Task: estimate the r2SCAN+rVV10 with HSE06 band edges result for cubic BAs(111)A with a cubic Li$_{2}$O(111) overlayer, coincidence cell 2.
Answer: valence offset (film less substrate) -4.84 eV and conduction offset (film less substrate) 0.0769 eV